DFT results

Within DFT-r2SCAN, Te2SeO7 [Pmn21] is found to have an incompressibility of 28 GPa.